Computed values

| crystal | space group | case | method | remark | result |
|---|---|---|---|---|---|
| rutile-structured TiO<sub>2</sub> with 2 aluminum substituted for titanium and 1 missing oxygen atom per 16 formula units | - | lowest arrangement found, (101) film strained 50% of the way to the lattice of RuO2, space group P1, the ideal rutile cell's axes, single domain at 0 K and fixed strain | r2SCAN+rVV10 with PBEsol's Born charges and ε∞ | this method missed its lab check; the rutile cell can't hold a distortion that may lower it; a very soft mode makes the permittivity uncertain normal to the film; for one orientation of the dopants; the cell is polar, so this may be a frozen ferroelectric's response; undoped rutile TiO2 comes out much too soft | lowest principal value of the static dielectric constant κ 60.7; intermediate principal static dielectric constant 108; static dielectric constant ε<sub>s</sub> (largest principal component) 530 |
| W(110)–monoclinic HfO<sub>2</sub>(010)–W(110) junction with O added at an areal density of 5.6 nm⁻² | - | O atom (bonded to 3 Hf at 2.06 to 2.15 Å; 4.6 Å into the monoclinic HfO2(010) from the electrode's outer plane) in a stack | PBEsol ΔSCF on r2SCAN geometries | atoms' shifts narrowly missed their lab check; one small model of the interface; the shift's zero is unsure by a few tenths of an eV | O 1s binding energy shift relative to the average in monoclinic HfO<sub>2</sub>(010) at 3 to 5.5 Å from the metal -0.26 eV; O 1s binding energy shift due to initial-state effects, relative to the line averaged over the region of monoclinic HfO<sub>2</sub>(010) lying 3 to 5.5 Å from the metal -0.26 eV; ΔBE_final-state(O 1s) (reference: mean line in m-HfO<sub>2</sub>(010), 3–5.5 Å from the metal) 0.00 eV |
| α-Al<sub>2</sub>O<sub>3</sub> | R-3c, #167 | Si<sub>Al</sub>–V<sub>O</sub>, charge -2, spin 1/2, about C1 symmetry, nucleus: Al with 5 O at 1.88 to 2.06 Å, 2.29 Å from the atom with the most spin | HSE06 hybrid DFT | - | e²qQ/h of ²⁷Al -18.5 MHz; quadrupole asymmetry parameter 0.20; spin density integrated over the atom's Voronoi cell 0.036 electrons; s-orbital spin population in the atom's PAW sphere 0.003 electrons; integrated p spin density inside the atomic PAW sphere 0.004 electrons; d-orbital spin population in the atom's PAW sphere 0.003 electrons |
| ferroelectric t-PbTiO<sub>3</sub>(001) (P4mm) between (001)-oriented platinum plates with no voltage across them | - | 17 cation planes thick, ending in TiO2, fcc Pt strained to fit the film, abrupt single-domain model, with Nb in place of all the outermost cations at its top interface, polarized toward the top interface, planes counted from the interface that the polarization points away from | r2SCAN+rVV10 | not checked against measurements | out-of-plane polar cation–anion displacement in cation layer 1 0.29 Å; out-of-plane polar cation–anion displacement in cation layer 2 0.44 Å; out-of-plane polar cation–anion displacement in cation layer 3 0.34 Å; out-of-plane polar cation–anion displacement in cation layer 4 0.46 Å; out-of-plane polar cation–anion displacement in cation layer 5 0.34 Å; out-of-plane polar cation–anion displacement in cation layer 6 0.46 Å |
| Mo substituting for Si at the tetragonal MoSi<sub>2</sub>(110)/N-terminated WC-type TaN(0001) coincidence interface | - | one antisite atom per 0.71 nm², matched at 4:9 surface cells, rotated by 0.1°, TaN strained by 2.8% and 2.5% | DFT (PBEsol) | the same calculation in r2SCAN missed its lab check; an idealized interface, with no sites tried inside the TaN; the fracture surfaces are metastable | antisite-induced change in W<sub>sep</sub> per atom, Rice–Wang thermodynamic model, antisite on the MoSi<sub>2</sub> fracture surface (negative if embrittling) -0.35 eV |
| sinoite (Si<sub>2</sub>N<sub>2</sub>O) | - | V<sub>O</sub> center, net spin 1 μB at charge -1 and 0 μB at charge -2 | DD-r2SCAN | a lower electronic state was found; such values missed their lab check | photoluminescence linewidth at 0 K for recombination of a valence-band hole with the defect in charge state -2 0.77 eV |
| Al(N(CH<sub>3</sub>)<sub>2</sub>)(CH<sub>3</sub>)<sub>2</sub> on the Al/Sc-terminated Al<sub>3</sub>Sc(111) surface | - | - | optB88-vdW//rev-vdW-DF2 | the same calculation in rev-vdW-DF2 missed its lab check | adsorption energy, with more negative values meaning stronger binding -1.71 eV; E<sub>f</sub> (vs. Al(s), CH<sub>4</sub>(g), NH<sub>3</sub>(g), H<sub>2</sub>(g)) 0.90 eV |
| wurtzite AlN with Ca on 12.5% of the cation sites and Ge on 12.5% of the cation sites | - | stress-free, one quasi-random Al36Ca6Ge6N48 cell, uniform polarization reversal through the layered hexagonal structure | DFT (PBEsol) | not checked against measurements | ferroelectric switching energy barrier 227.6 meV per formula unit; energy of the polarization-reversed state with respect to the starting state, for a fixed dopant arrangement -6.9 meV per formula unit; half of the polarisation reversal 2P_s along the c-axis 127.3 μC cm⁻² |
| rutile SnO<sub>2</sub> | P4<sub>2</sub>/mnm, #136 | N<sub>O</sub>–Zn<sub>Sn</sub>, charge +3, atom: O with 1 N at 1.28 Å and 2 Sn at 2.35 to 2.40 Å, 1.3 Å from the defect | r2SCAN ΔSCF | such values missed their lab check; less sure, as charge may have moved towards the hole | E<sub>B</sub>(O 1s) − E<sub>B</sub>(O 1s, perfect crystal) 3.70 eV; core-hole screening component of the oxygen 1s XPS chemical shift vs. the defect-free crystal -0.05 eV |
| reaction Ti(CH3NCH2)(N(CH3)2)Cl2* → Ti(N(CH3)2)Cl2* + CH3NCH2* on Si-terminated C54-TiSi2(111) | - | - | rev-vdW-DF2 | this method puts whole depositions too far uphill | reaction energy E<sub>rxn</sub>, non-interacting separate adsorbates -0.37 eV |
| gaseous NbPhF4 | - | - | PBE0-D3(BJ) | - | d(Nb-C), centre to ligand 2.122 Å; r<sub>min</sub>(Nb–F), centre to ligand 1.843 Å; d<sub>max</sub>(Nb-F), center to ligand 1.870 Å; central Nb atomic charge from intrinsic atomic orbitals 2.02 e; central-atom Nb charge from Bader charge analysis 2.88 e |
| gas-phase reaction Si(SiMe3)F3 → SiF3 + SiMe3 | - | - | a collision-limit estimate on CCSD(T)//PBE0-D3(BJ) | not checked against measurements | upper limit of log10 k∞ (k∞ in s⁻¹) at 200 °C -20.7; upper limit of log10 k∞ (k∞ in s⁻¹) at 300 °C -13.7; upper limit of log10 k∞ (k∞ in s⁻¹) at 400 °C -8.9 |
| CH<sub>3</sub>CH<sub>2</sub>CH<sub>2</sub>N(CH<sub>3</sub>)CH<sub>3</sub> adsorbed on the Al-terminated θ-CuAl<sub>2</sub>(001) surface | - | - | optB88-vdW//rev-vdW-DF2 | the same calculation in rev-vdW-DF2 missed its lab check | adsorption energy, with more negative values meaning stronger binding -1.14 eV; formation energy E<sub>f</sub> with respect to gaseous CH<sub>4</sub>, NH<sub>3</sub> and H<sub>2</sub> 2.69 eV |
| Li adatom on free-standing 1H-WS<sub>2</sub> monolayer with a W monovacancy | - | where it lands | r2SCAN+rVV10 | this method missed its lab check | normal distance to the central plane of the 2D layer 2.52 Å |
| a shorted capacitor of wurtzite Zn0.67Mg0.33O (0001) between N-ended NbN(111) electrodes | - | 8 cation planes thick, ordered alloy with zigzag chains of the rarer cation, rock-salt NbN strained to fit the film, abrupt single-domain model, at the interface that the polarization points away from | r2SCAN+rVV10 | not checked against measurements; an electrode reconstructed | distance between the film's outermost cation plane and the first electrode plane 2.89 Å; buckling of the first electrode layer 0.13 Å; areal charge density σ of the nearer electrode half from Bader analysis 2.47 e/nm²; Bader atomic charge averaged over the film's outermost O atoms -1.36 e; maximum vertical offset Δz of the film's O from its outermost cations (positive toward the electrode) 0.58 Å |
| wurtzite AlN with Mg and Hf substituting for 12.5% and 12.5% of all cations, respectively, and successively filling neighboring (0001) planes | - | stress-free, Al36Mg6Hf6N48 cell | DFT (PBEsol) | the same calculation in r2SCAN+rVV10 missed its lab check | ion-clamped dielectric constant perpendicular to c 5.14; ε<sub>∞</sub>,∥ 5.23 |
| interstitial H near the interface of Hf<sub>0.5</sub>Zr<sub>0.5</sub>O<sub>2</sub>/SiO<sub>2</sub> on Si(001) | - | 2.0 Å into the amorphous Hf0.5Zr0.5O2 from interface 3, the second interface of SiO2 with Hf0.5Zr0.5O2, bonded to 1 O at charge +1, bonded to 1 Hf + 1 Zr at charge -1 | HSE06 hybrid DFT | one site in one model | net spin moment of the cell at charge +1 0.00 Bohr magnetons; distance from the H atom to its nearest bonded neighbor, O, in the +1 charge state 0.998 Å; partial charge of the hydrogen atom from intrinsic atomic orbitals, charge state +1 0.36 e |
| native cobalt oxide, modelled as wurtzite CoO(0001) with 5.7 bridging OH/nm² | - | reaction O-H* + hexyne → O-(hexyne·H)* (hexyne = 3-hexyne), 1.40 nm² cell | r2SCAN+rVV10 | - | lower bound for the imaginary normal-mode frequency of the first-order saddle point 175 cm-1; zero-point energy correction to the transition-state energy relative to the separated reactants -0.03 eV |
| gas-phase ion-pair formation e⁻ + In(OiPr)3 → In(OiPr)2⁻ + OiPr⁺ (rearranged) + e⁻ | - | - | B2GP-PLYP-D3(BJ)//ωB97X-D3(BJ) | not checked against measurements | 0 K thermochemical limit for the reaction 6.15 eV |
| SiO<sub>2</sub>/Si(110) interface | - | Si atom (bonded to 1 H at 1.58 Å, 1 O at 1.64 Å and 2 Si at 2.32 to 2.37 Å; bonded to the added H; 0.7 Å into the Si from the interface) at interstitial H (charge +1; 1.2 Å into the Si from the interface) in a stack | HSE06 ΔSCF | atoms' shifts narrowly missed their lab check; one small model of the interface; includes a wider rearrangement of the stack; the frozen core made Si's shifts 12% too large in test molecules | Si 2p core-level shift relative to the same atom in the defect-free structure 1.32 eV |
| interstitial H near the interface of Al2O3 on GaN(0001) | - | 5.1 Å into the amorphous Al2O3 from interface 1, the Ga face, (0001), of GaN against Al2O3, bonded to 1 O at charge +1, bonded to 1 Al at charge -1 | HSE06 hybrid DFT | one site in one model; a metastable level; the H stays a proton, with its electrons on the stack's own atoms; this method missed its lab check | 0/-1 trap level above the GaN valence band edge 1.24 eV; (0/-1) charge transition level below the CBM of GaN 1.97 eV; thermodynamic transition level ε(0/-1) relative to the valence band maximum of amorphous Al<sub>2</sub>O<sub>3</sub> 2.20 eV; E<sub>CBM</sub>(a-Al<sub>2</sub>O<sub>3</sub>) − ε(0/-1) 3.24 eV |
| c-Si | - | N<sub>i</sub> center, charge 0, Cs symmetry | HSE06 at r2SCAN's lattice | - | N–Si separation averaged over 3 neighbours of the defect's nitrogen atom (64-site supercell, single-k-point sampling) 1.751 Å |
| CH<sub>2</sub>C(CH<sub>2</sub>)CH<sub>2</sub>O/Ru(10-15) | - | - | RPBE//rev-vdW-DF2 | the same calculation in rev-vdW-DF2 missed its lab check | formation energy E<sub>f</sub> with respect to gaseous CH<sub>4</sub>, H<sub>2</sub>O and H<sub>2</sub> 4.11 eV |
| amorphous Ga-Zn oxide (Ga:Zn = 2:1) | - | O atom (bonded to 1 Ga and 2 Zn; 3.25 Å from the defect) at an O vacancy (charge +2; the missing O was bonded to 1 Ga and 2 Zn; nearest metals Ga at 1.9 Å, Zn at 2.9 Å, Ga at 2.9 Å, Zn at 3.0 Å and Zn at 3.1 Å) | r2SCAN meta-GGA | such values missed their lab check; a learned potential made the glass | electric quadrupole coupling constant C_Q of the O-17 nucleus 3.81 MHz; η (EFG) 0.71 |